Computed values

Within LDA, MgIrGe (space group P4/nmm) is found to have an average DOS within approximately ±0.2 eV of the Fermi level of 0.415 states/eV per atom.
A (100) film of SrPdAl3 (about 13 Å thick, with Sn for the outermost Al) was studied in PBEsol, where its average DOS within approximately ±0.2 eV of the Fermi level equals 0.510 states/eV per atom.
A (10-10) film of La3IrNi2Zn3 (about 12 Å thick (on the ordered crystal's own axes)) was studied in HSE06, where its average DOS within approximately ±0.2 eV of the Fermi level equals 0.574 states/eV per atom.
tetragonal BaZn2AlSn(100) surface (space group I4mm) (6.9 Å film) was studied in rMS-RPBEl, where its average DOS within approximately ±0.2 eV of the Fermi level equals 0.458 states/eV per atom.
Within vdW-DF2, tetragonal Ti3Ru2Pt(110) surface (space group P4/mmm) (6.6 Å film) is found to have an average DOS within approximately ±0.2 eV of the Fermi level of 0.707 states/eV per atom.
A two-dimensional structure of monoclinic HfZrTi2Se8 (space group C2/m) (1 layer) was studied in rev-vdW-DF2, where its average DOS within approximately ±0.2 eV of the Fermi level equals 0.159 states/eV per atom.
tetragonal Ta2Mo3(110) surface (space group P4/mmm) (6.7 Å film) was studied in r2SCAN+SOC, where its average DOS within approximately ±0.2 eV of the Fermi level equals 0.965 states/eV per atom.
Within TM, SrRhBi (space group P21/m) is found to have an average DOS within approximately ±0.2 eV of the Fermi level of 0.498 states/eV per atom.
Within r2SCAN+D3(BJ), a two-dimensional structure of monoclinic Hf2Ti2Se5Te3 (space group Pm) (3 layers) is found to have an average DOS within approximately ±0.2 eV of the Fermi level of 0.256 states/eV per atom.
hexagonal NbCu2(10-11) surface (space group P6/mmm) (10.5 Å film) was studied in HSE06, where its average DOS within approximately ±0.2 eV of the Fermi level equals 0.325 states/eV per atom.
Within PBEsol, the (010) surface of Nb4W3 (space group Cm) (8.0 Å film) is found to have an average DOS within approximately ±0.2 eV of the Fermi level of 1.030 states/eV per atom.
Within r2SCAN, hexagonal LaNi2Ga (space group P63/mmc) is found to have an average DOS within approximately ±0.2 eV of the Fermi level of 0.692 states/eV per atom.
monoclinic Ni3Te2Se4 (space group C2/m) was studied in HSE06, where its average DOS within approximately ±0.2 eV of the Fermi level equals 0.406 states/eV per atom.
A (010) thin film of Au3In5Sn (about 14 Å thick ({110} on the underlying cubic axes)) was studied in HSE06, where its average DOS within approximately ±0.2 eV of the Fermi level equals 0.356 states/eV per atom.
Within WC, hexagonal HfMo2N3(10-10) surface (space group P6322) (8.7 Å film) is found to have an average DOS within approximately ±0.2 eV of the Fermi level of 0.477 states/eV per atom.
A two-dimensional structure of 1T-tantalum ditelluride (space group P-3m1) (2 layers) was studied in N12, where its average DOS within approximately ±0.2 eV of the Fermi level equals 0.618 states/eV per atom.
Within HSE06, tetragonal Ba3LaAg4(110) surface (space group P4/mmm) (5.6 Å film) is found to have an average DOS within approximately ±0.2 eV of the Fermi level of 0.690 states/eV per atom.
rhombohedral NbMo6 (space group R-3m) was studied in LDA, where its average DOS within approximately ±0.2 eV of the Fermi level equals 0.532 states/eV per atom.
Within v2-sregTM, a (0001) thin film of Mn3Co (about 8 Å thick, with Ir for the outermost Co) is found to have an average DOS within approximately ±0.2 eV of the Fermi level of 1.114 states/eV per atom.
Within r2SCAN+rVV10, rhombohedral BaNi2Ge(11-20) surface (space group R-3m) (4.1 Å film) (remark: doubtful) is found to have an average DOS within approximately ±0.2 eV of the Fermi level of 0.447 states/eV per atom.
Within r2SCAN, the (11-20) surface of YNbN2 (space group P63/mmc) (6.3 Å film) is found to have an average DOS within approximately ±0.2 eV of the Fermi level of 0.430 states/eV per atom.
tetragonal BaPd2Sn2(100) surface (space group P4/nmm) (7.1 Å film) was studied in r2SCAN+D3(BJ)-ATM, where its average DOS within approximately ±0.2 eV of the Fermi level equals 0.702 states/eV per atom.
rhombohedral RhCo4(10-11) surface (space group R-3m) (8.8 Å film) was studied in optB88-vdW, where its average DOS within approximately ±0.2 eV of the Fermi level equals 1.315 states/eV per atom, its DOS spin polarization near EF equals -52.04 % and its maximum local spin moment equals 1.925 μ_B.
orthorhombic TaMoO4(100) surface (space group Cmmm) (3.5 Å film) was studied in HSE06 (remark: doubtful: the k-mesh, or the interpolation on it, may be too coarse), where its average DOS within approximately ±0.2 eV of the Fermi level equals 0.249 states/eV per atom.
orthorhombic Ti3MoCo2Si3(010) surface (space group Amm2) (21.5 Å film) was studied in HSE06, where its average DOS within approximately ±0.2 eV of the Fermi level equals 0.395 states/eV per atom.
Within LDA, the (10-11) surface of BaSi2 (space group P6/mmm) (14.5 Å film) is found to have an average DOS within approximately ±0.2 eV of the Fermi level of 0.432 states/eV per atom.
tetragonal La2Ni2In(100) surface (space group P4/mbm) (11.3 Å film) was studied in r2SCAN, where its average DOS within approximately ±0.2 eV of the Fermi level equals 0.766 states/eV per atom.
cubic Ta (tantalum) (space group Im-3m) was studied in WC, where its average DOS within approximately ±0.2 eV of the Fermi level equals 1.369 states/eV per atom and its mean Fermi speed equals 5.899 10⁵ m/s.
orthorhombic Ba2In(010) surface (space group Pnma) (11.7 Å film) was studied in r2SCAN-L, where its average DOS within approximately ±0.2 eV of the Fermi level equals 0.984 states/eV per atom.
Within r2SCAN, the (11-20) surface of SrNiCu2 (space group R3m) (8.2 Å film) is found to have an average DOS within approximately ±0.2 eV of the Fermi level of 0.451 states/eV per atom.
tetragonal Ta3WMo2(101) surface (space group P4/mmm) (12.1 Å film) was studied in PBEsol, where its average DOS within approximately ±0.2 eV of the Fermi level equals 0.885 states/eV per atom.
Within HSE06, tetragonal CaNbRh2(110) surface (space group P4/mmm) (8.9 Å film) is found to have an average DOS within approximately ±0.2 eV of the Fermi level of 0.558 states/eV per atom.